Calculated properties

Q: What does PBEsol give for TiWAl6 (P4/mmm)?
A: The resistivity at 300 K is 46.6 μΩ cm.